Computed values

formula  symmetry  functional  result
GaSnBr₃  R3c  r²SCAN+rVV10  4s orbital population per Ga atom (occupied states) 1.9; centroid of the occupied Ga 4s PDOS (E_VBM = 0) -2.83 eV; 4p orbital population per Ga atom (occupied states) 0.9; 5s orbital population per Sn atom (occupied states) 1.9; centroid of the occupied Sn 5s PDOS (E_VBM = 0) -4.92 eV; 5p orbital population per Sn atom (occupied states) 1.5
ScW₂Mo₈  C2/m  r²SCAN  3d orbital population per Sc atom (occupied states) 1.9; band center ε_3d − EF of occupied Sc states -1.64 eV; 5d orbital population per W atom (occupied states) 4.8; band center ε_5d − EF of occupied W states -2.94 eV; 4d orbital population per Mo atom (occupied states) 5.2; band center ε_4d − EF of occupied Mo states -2.57 eV
CoNi3P2  Ibam  r²SCAN  3d orbital population per Co atom (occupied states) 8.0; band center ε_3d − EF of occupied Co states -2.69 eV; 3d orbital population per Ni atom (occupied states) 8.8; band center ε_3d − EF of occupied Ni states -2.61 eV; 3p orbital population per P atom (occupied states) 3.8; band center ε_3p − EF of occupied P states -5.97 eV
C₄H₇N₃O  P2₁/c  r²SCAN+rVV10  2p orbital population per C atom (occupied states) 2.7; centroid of the occupied C 2p PDOS (E_VBM = 0) -4.99 eV; 1s orbital population per H atom (occupied states) 0.7; centroid of the occupied H 1s PDOS (E_VBM = 0) -5.53 eV; 2p orbital population per O atom (occupied states) 4.8; centroid of the occupied O 2p PDOS (E_VBM = 0) -2.83 eV